{"compound": "wurtzite-structure AlN with 4.17% of its cation sites occupied by B", "system": "(0001)-oriented film at -1% biaxial strain, single Al46B2N48 special quasirandom structure", "method": "DFT (PBEsol)", "remark": "the same calculation in r2SCAN+rVV10 missed its lab check", "in-plane optical dielectric constant (perpendicular to c)": 4.55, "ε∞ (E ∥ c)": 4.80}
{"compound": "wurtzite-structure Al0.67Sc0.33N with 4.17% of its cation sites occupied by La", "system": "relaxed lattice parameters and positions (zero stress), one Al30Sc16La2N48 SQS, no configurational averaging", "method": "HSE06 hybrid DFT", "remark": "the same calculation in r2SCAN+rVV10 missed its lab check", "in-plane optical dielectric constant (perpendicular to c)": 4.94, "ε∞ (E ∥ c)": 5.10}
{"compound": "wurtzite Al0.75Sc0.25N with Mg on 4.17% of the cation sites and Si on 4.17% of the cation sites", "system": "stress-free, one quasi-random Al32Sc12Si2Mg2N48 cell", "method": "DFT (PBEsol)", "remark": "the same calculation in r2SCAN+rVV10 missed its lab check", "in-plane optical dielectric constant (perpendicular to c)": 5.21, "ε∞ (E ∥ c)": 5.49}
{"compound": "wurtzite AlN with Be on 12.5% of the cation sites and Ge on 12.5% of the cation sites", "system": "stress-free, one quasi-random Al36Be6Ge6N48 cell", "method": "DFT (PBEsol)", "remark": "the same calculation in r2SCAN+rVV10 missed its lab check", "in-plane optical dielectric constant (perpendicular to c)": 4.80, "ε∞ (E ∥ c)": 5.06}
{"compound": "(Ca, Si)-codoped w-GaN with Ca on 25% and Si on 25% of cation sites", "system": "relaxed lattice parameters and positions (zero stress), one Ga24Ca12Si12N48 SQS, no configurational averaging", "method": "r2SCAN meta-GGA", "remark": "the same calculation in r2SCAN+rVV10 missed its lab check", "in-plane optical dielectric constant (perpendicular to c)": 5.22, "ε∞ (E ∥ c)": 5.26}
{"compound": "wurtzite GaN with Sr on 4.17% of the cation sites and Ti on 4.17% of the cation sites", "system": "stress-free, one quasi-random Ga44Sr2Ti2N48 cell", "method": "r2SCAN meta-GGA", "remark": "the same calculation in r2SCAN+rVV10 missed its lab check", "in-plane optical dielectric constant (perpendicular to c)": 5.62, "ε∞ (E ∥ c)": 5.80}
{"compound": "(Mg, Zr)-codoped w-AlN with Mg on 8.33% and Zr on 8.33% of cation sites", "system": "(0001)-oriented film at +1% biaxial strain, single Al40Mg4Zr4N48 special quasirandom structure", "method": "r2SCAN meta-GGA", "remark": "the same calculation in r2SCAN+rVV10 missed its lab check", "in-plane optical dielectric constant (perpendicular to c)": 4.58, "ε∞ (E ∥ c)": 4.81}
{"compound": "wurtzite-structure GaN with 41.7% of its cation sites occupied by Y", "system": "relaxed lattice parameters and positions (zero stress), one Ga28Y20N48 SQS, no configurational averaging", "method": "HSE06 hybrid DFT", "remark": "the same calculation in r2SCAN+rVV10 missed its lab check", "in-plane optical dielectric constant (perpendicular to c)": 5.64, "ε∞ (E ∥ c)": 5.67}